theta-Al2O3 (C2/m), Mg on Al's site next to Mg on Al's site, charge +1, spin 3/2, on the Al site with 4 O at a mean 1.77 Å and the Al site with 6 O at a mean 1.93 Å, about C1 symmetry, nucleus: O with 2 Al at 1.82 to 1.92 Å and 1 Mg at 1.93 Å, 3.1 Å from the atom with the most spin / HSE06 / ¹⁷O hyperfine coupling (A<sub>xx</sub> + A<sub>yy</sub> + A<sub>zz</sub>)/3 -18.4 MHz / anisotropic ¹⁷O hyperfine coupling constant b (A∥ = a + 2b) -35.0 MHz / electric quadrupole interaction constant eQV_zz/h of O-17 -10.4 MHz / asymmetry parameter η 0.33 / Voronoi spin population of the atom 0.658 electrons / site-projected net spin of s character (PAW sphere) 0.012 electrons
pristine aluminum (111) substrate, O atom (in CO; bonded to C; O-C 1.14 Å) of the adsorbed product of the step Co(C5H5)(CO)* → Co(C5H5)* + CO* (earlier: CoCp(CO)2 dissociates at its bond to CO), surface coverage 0.91 nm⁻² / r²SCAN on r²SCAN+rVV10 geometries (remark: the product may have lower forms) / O Bader charge (ground state) -1.11 e / Bader charge of O with the core hole (hole charge included) -0.73 e / number of electrons gained by the adsorbate on core-hole formation from Bader analysis, which overestimates the charge transfer 1.13
amorphous Zn2SiO4, reaction Zn-O + NH3 → Zn-NH2 + H-O of one molecule with one Zn-O bond, at one 1.94 Å bond picked as typical, with the attacked Zn bonded to 4 O, and the leaving O to 1 Si and 2 Zn at angles of 106° and 113° to the bond / PBE0-D3(BJ) on r²SCAN+rVV10 geometries (remark: a learned potential made the glass) / calculated Γ-point band gap of the cell before the molecule is introduced 4.85 eV / calculated cell bandgap at the Γ point with the molecule adjacent, prior to reaction 4.82 eV
Cl-covered Pd(100) at a coverage of 6.6 Cl atoms/nm², starting from the clean surface, reaction HCl(g) → Cl(surface) + 1/2 H2(g), 1.21 nm^2 surface supercell / RPBE//r²SCAN+rVV10 (remark: r2SCAN+rVV10 missed its lab check; its electronic state is in doubt; r2SCAN+rVV10's magnetism here may be an artefact) / ΔE<sub>r</sub> averaged over coverage from 0 to this value -0.29 eV
gaseous TaCl5(thf), name: pentachloro(tetrahydrofuran)tantalum / G0W0@ωB97X-D3(BJ)//ωB97X-D3(BJ) (remark: not checked against measurements) / binding energy of occupied level 1 counted down from the HOMO, degenerate levels counted once 10.5 eV / binding energy of occupied level 2 counted down from the HOMO, degenerate levels counted once 11.1 eV / binding energy of occupied level 3 counted down from the HOMO, degenerate levels counted once 11.5 eV / binding energy of occupied level 4 counted down from the HOMO, degenerate levels counted once 11.6 eV / binding energy of occupied level 5 counted down from the HOMO, degenerate levels counted once 12.5 eV / binding energy of occupied level 6 counted down from the HOMO, degenerate levels counted once 13.0 eV
reactant complex of the gas-phase oxidative addition Ir(EtCp)(CO) + HCl → IrH(EtCp)Cl(CO), multiplicity = 3 / r²SCAN-D4//ωB97X-D3(BJ) (remark: not checked against measurements; strong spin-orbit coupling is left out) / H<sub>rel</sub> (298 K, separated reactants as zero) -31.3 kJ/mol
gas-phase addition of SiH<sub>2</sub>Cl<sub>2</sub> to VOCl<sub>3</sub> to form V(SiH<sub>2</sub>ClO)Cl<sub>4</sub> / ωB97M-V//ωB97X-D3(BJ) (remark: not checked against measurements) / ΔH<sub>rxn</sub> at 298 K 77.2 kJ/mol / reaction Gibbs energy Δ<sub>r</sub>G at 100 °C and 1 bar 137.9 kJ/mol / reaction Gibbs energy Δ<sub>r</sub>G at 200 °C and 1 bar 155.3 kJ/mol / reaction Gibbs energy Δ<sub>r</sub>G at 300 °C and 1 bar 172.6 kJ/mol / reaction Gibbs energy Δ<sub>r</sub>G at 400 °C and 1 bar 189.9 kJ/mol
pristine (111) facet of Ir, ordered monolayer of the alcohol C10H5F17O (R-OH → RO* + ½ H2, R = 1H,1H,2H,2H-perfluorodecyl), surface density 3.14 molecules per nm², 2 in each cell / rev-vdW-DF2 (remark: this kind of calculation missed its lab check) / monolayer thickness (top atom of the uncoated surface to top atom of the molecules, excluding H) 12.7 Å
monolayer MoS2, after adsorbing 8.6 Cl per nm², removal of one surface atom as SCl(g), 1.40 nm² cell / RPBE//r²SCAN+rVV10 (remark: not checked against measurements; a rebuilt layer, which a real surface needn't reach; an upper bound) / removal energy of the most easily removed site found, with surface species providing any ligands 2.09 eV
ordered Hf<sub>0.5</sub>Zr<sub>0.5</sub>O<sub>2</sub> (#7), Ta–Sc defect pair (Ta<sub>Hf</sub>–Sc<sub>Hf</sub>), polar orthorhombic phase, Hf and Zr in alternate (001) planes, charge +1, spin 1/2, about C1 symmetry, nucleus: O with 2 Hf at 2.04 to 2.22 Å and 1 Zr at 2.15 Å, 2.56 Å from the atom with the most spin / r²SCAN on HSE06 geometries (remark: in a test radical the isotropic part was over 25% off the all-electron value) / ¹⁷O hyperfine coupling (A<sub>xx</sub> + A<sub>yy</sub> + A<sub>zz</sub>)/3 -22.3 MHz / anisotropic ¹⁷O hyperfine coupling constant b (A∥ = a + 2b) -21.0 MHz
reaction Rh(MeCp)(chd)(g) + 63/2 H2O2(g) → Rh(s) + 12 CO2(g) + 39 H2O(g), chd: 1,3-cyclohexadiene / r²SCAN+rVV10//rev-vdW-DF2 (remark: this method missed its lab check, putting depositions too far uphill) / electronic contribution to the reaction energy -101.14 eV / reaction free energy at 200 °C with each gas at 1 bar -113.74 eV / reaction free energy at 300 °C with each gas at 1 bar -116.24 eV / reaction free energy at 400 °C with each gas at 1 bar -118.66 eV
diamond(111), with one H on each top C atom, after replacing 18.3 H per nm² by F, reaction H(surface) + HF(g) → F(surface) + H2(g), 0.88 nm^2 surface supercell / HSE06//r²SCAN+rVV10 (remark: r2SCAN+rVV10 missed its lab check on metals) / ΔE<sub>r</sub> averaged over coverage from 0 to this value 1.37 eV / average ΔE of reaction over the coverage range from 13.7 per nm² to the present coverage 1.85 eV
Si<sub>3</sub>Ti<sub>5</sub> (#193), one N atom captured by the Si monovacancy, N coordinated by 4 Ti, vacancy formation energy included, N from NH<sub>3</sub> releasing H<sub>2</sub>, removed Si referenced to elemental Si / r2SCAN (remark: not checked against measurements; a site further from the vacancy may bind it more) / solution energy E<sub>sol</sub> excluding zero-point energy 2.12 eV / solution energy E<sub>sol</sub> including zero-point energy 1.65 eV
In-Ga-O in the amorphous phase (In:Ga at. ratio 1:2), O atom (bonded to 3 Ga; 2.95 Å from the defect) at interstitial H (charge -1; as a hydroxyl; nearest metals Ga at 2.4 Å, Ga at 2.6 Å, In at 2.7 Å, Ga at 2.9 Å and In at 2.9 Å) / r2SCAN (remark: not checked against measurements; a learned potential made the glass; metals trap two of the electrons, and in HSE06 such forms are almost never as stable as charge +1; includes a lasting rearrangement of the glass; without the cell's charged background, about 0.2 eV higher per unit of positive charge; with the core hole its sign may differ) / O 1s XPS binding energy shift (initial-state approximation) referenced to the mean of all O sites in the defect-free film 0.07 eV / change in the atom's initial-state O 1s binding energy on introducing the defect 0.53 eV
amorphous phase of In-Ga-Zn-O with 1:1:4 cation stoichiometry, O atom (bonded to 2 Ga and 1 Zn; 2.78 Å from the defect) at interstitial H (charge +1; as a hydroxyl; nearest metals Zn at 2.3 Å, Ga at 2.4 Å, Zn at 2.5 Å, Ga at 2.6 Å and Zn at 3.1 Å) / LAK on r²SCAN geometries (remark: such values missed their lab check; a learned potential made the glass; includes a lasting rearrangement of the glass) / C_Q (e²qQ/h) of ¹⁷O 5.39 MHz
AlN(10-10):OH,H (OH on each top Al, H on each top N), recoil ejection of Al(OH) from the surface, center-of-mass impulse on Al(OH) along the outward normal, with its Al atom 2.16 Å below the highest atom and 3 Al-N bonds to the substrate, cell area 0.93 nm², T = 0 K / r²SCAN+rVV10 on r²SCAN geometries (remark: not checked against measurements) / neutral Al(OH) removal energy at frozen geometry 10.04 eV
amorphous TiSi2O6, one N2 molecule, at one cell's bottleneck, in a ring of 3 Ti, 4 Si and 7 O atoms, centred 2.21 Å from the nearest atom of the undisturbed glass, closest contact N to O 2.49 Å, at the transition state / r²SCAN+rVV10 (remark: a learned potential made the glass) / atoms-in-molecules (AIM) net molecular charge -0.02 e / molecular bond length 1.112 Å / maximum host-atom displacement 0.35 Å / strain energy of the glass network 0.48 eV
a single Ag adatom on Ge(100)-(2×1), with one H on each dimer atom / rev-vdW-DF2 (remark: the same calculation in r2SCAN+rVV10 missed its lab check on barriers; a lower route may have been missed; it lies within the top layers, so is no ordinary adatom; it has partly or wholly broken a bond of the surface) / adatom migration barrier for hopping in the second most favorable direction 0.674 eV
β-Si<sub>3</sub>N<sub>4</sub>(0001) slab with 6.0 F and 6.0 NH per nm² on its surface, reacted Zr(NMe2)4 (split into C6H18FN3Zr (with F from the slab, with no bond to the surface) and C2H6N (on Si)), surface coverage 0.67 nm⁻² / r²SCAN on r²SCAN+rVV10 geometries (remark: other products may be lower) / E<sub>vac</sub>(with adsorbate) − E<sub>vac</sub>(without adsorbate) -0.80 eV
hexafluorobutadiene adsorbed on fluorinated anatase TiO2(101), with 5.2 terminal F and 5.2 bridging F per nm², non-dissociative adsorption, θ = 0.86 nm⁻² / RPBE-D3//r²SCAN+rVV10 (remark: not checked against measurements; the gap nearly closes, so it's sensitive to the cell and method) / binding energy to the surface (negative if bound) -0.29 eV
a shorted capacitor of tetragonal (P4mm) BaTiO3 (001) between Pt(001) electrodes, 17 cation planes thick, ending in BaO, fcc Pt strained to fit the film, abrupt single-domain model, with Pb in place of all the outermost cations at its top interface, polarized away from the top interface / TASK on r²SCAN+rVV10 geometries (remark: not checked against measurements) / electric field across the film thickness (negative when opposing the polarisation) 1.0 MV/cm
AlN (P63mc) at a doping level of 1.3×10²¹ cm⁻³ (2.78% substitution of Al by B), periodically doped with neutral impurities, r2SCAN cell parameters from before doping, excluding SOC / TASK on r²SCAN geometries (remark: not checked against measurements) / valence-band shift ΔE<sub>v</sub> relative to the undoped crystal, aligned at the host cores 0.077 eV / spectral weight retained by the valence band edge 98 % / VBM weight on B 0.3 % / energy shift of the bottom of the conduction band on doping, with the cores of the host atoms lined up -0.079 eV / spectral weight retained by the conduction band edge 92 % / B contribution to the conduction band minimum 2.9 %
a regular O atom near the interface of Si4O5N2 on Si(001), 0.2 Å into the Si from interface 1, total charge +1, reaction: H in a bond of the channel → H on the interface's O / r²SCAN + harmonic transition-state theory (remark: one path at one site in one model; an end point may not be fully relaxed; more than one step, with one saddle converged; only H's modes are counted; no tunnelling; not checked against measurements) / H/D KIE for the reverse step at 125 °C 3.7 / H/D KIE for the reverse step at 400 °C 2.2
Ga-Zn-O in the amorphous phase (Ga:Zn at. ratio 5:1), O atom (bonded to 2 Ga at 1.83 to 1.84 Å), pristine structure from quench run 3 / HSE06 on r²SCAN geometries (remark: such values missed their lab check; a learned potential made the glass) / C_Q (e²qQ/h) of ¹⁷O 4.46 MHz